crystal & symmetry & case & functional & remark & result \\
\hline
TaNb$_{3}$P$_{4}$ (tantalum niobium phosphide) & Pmm2, No. 25 & - & r²SCAN & doubtful: the k-mesh, or the interpolation on it, may be too coarse & density of states within about 0.2 eV of the Fermi level 0.103 states/eV per atom \\
MoTaS$_{3}$Se & P3m1, No. 156 & +2% (0001) biaxial strain & PBE+D3(BJ) & - & density of states within about 0.2 eV of the Fermi level 0.423 states/eV per atom; energy relative to the unstrained cell 11.03 meV/atom; mean in-plane stress, positive in tension 4.762 GPa \\